Computed values

VInF3 (Pm-3m), start: HSE06
functional: spin-polarised G0W0@HSE06 (with PBE+U's spin-orbit coupling added)
band gap by G0W0 from HSE06 with spin-orbit coupling: 3.41 eV
splitting of the conduction edge between the spins by G0W0 from HSE06 with spin-orbit coupling: 0.00 eV